sodium yttrium diphosphate (NaYP2O7) [P2_1/m, monoclinic]; DFT (r2SCAN); ε∞ (r2SCAN): 2.44
Ag16Cu8NiO4(PO4)7 [P1, triclinic]; DFT (r2SCAN); net spin moment: 0.02 μ_B/atom
GaZr4N3 [P6_3/mmc, hexagonal]; DFT (PBEsol); volume: 13.8 Å^3/atom
CdIn4As4S(11-20) slab [R3m, rhombohedral]; r2SCAN+rVV10; E_surf: 0.66 J m-2
ZnWN2 [P6_3/mmc, hexagonal]; DFT (r2SCAN); elongation of the equilibrium crystal habit: 1; Wulff shape flatness: 1.51; ⟨γ⟩_Wulff: 1.98 J m-2; formation energy at a particle size of 5 nm: -0.258 eV/atom; degree of sphericity of the equilibrium crystal habit: 0.94
SrAuO2 [C2/m, monoclinic]; DFT (r2SCAN); volume: 15.8 Å^3/atom
Al2Te4O11 [P1, triclinic]; r2SCAN+D4; net spin moment: 0.00 μ_B/atom
TmIn2Sn [P4/mmm, tetragonal]; DFT (r2SCAN); shear modulus G: 21 GPa; tensile modulus: 58 GPa
Ba8GaRh7F40 [P-1]; DFT (r2SCAN); net spin moment: 0.00 μ_B/atom
potassium trithioantimonate(III) (K3SbS3) [P2_13, cubic]; DFT (r2SCAN); compression modulus: 18 GPa
Pd5InGe [P4/mmm]; DFT (r2SCAN); volume: 16.1 Å^3/atom
SrPt3Cu2(21-30) slab [P6/mmm, hexagonal]; DFT (r2SCAN); workfunction: 3.81 eV
LuZnFeO4(11-20) slab [R3m, rhombohedral]; r2SCAN+U; E_surf: 1.19 J m-2
BaCdSn3 [I4mm, tetragonal]; DFT (r2SCAN); net spin moment: 0.00 μ_B/atom
In2GeSe [I4_1/amd, tetragonal]; r2SCAN+rVV10; formation energy per atom: -0.21 eV/atom
K2Si [R-3m, rhombohedral]; r2SCAN+rVV10; compression modulus: 13 GPa
Sr3Ga2O6 [R3, rhombohedral]; DFT (r2SCAN); volume: 16.3 Å^3/atom
Nb5Pt [Cmmm, orthorhombic], single copper impurity atom; DFT (r2SCAN); solution energy of Cu relative to its pure element: 0.04 eV; Cu solution enthalpy at saturation: 0.07 eV; volume change per Cu solute atom: -2.4 Å3; solution enthalpy difference (at saturation minus from the element): 0.02 eV
MgZnSi2As4 [I-4]; r2SCANh; calculated Eg: 1.93 eV
Cu2CdGeTe2Se2 [C2, monoclinic]; r2SCAN+rVV10; Wulff shape flatness: 1.153; fraction of the Wulff shape covered by the predominant {hkl} family: 19 %; ⟨γ⟩_Wulff: 0.52 J m-2
Pr2NiGa12(2 0 1) slab [P4/nbm, tetragonal], spin polarisation off; DFT (r2SCAN); E_surf: 0.96 J m-2
spinel cobalt(II,III) sulfide(1 1 1) slab, slab: large; DFT (r2SCAN); r2SCAN-calculated fluorine adsorption energy ΔE_F: 0.212 eV
DyAsTe [Pnma, orthorhombic]; DFT (r2SCAN); formation energy per atom: -1.37 eV/atom
potassium dititanate (K2Ti2O5) [C2/m, monoclinic], (0 0 1) slab; DFT (r2SCAN); E_surf: 0.37 J m-2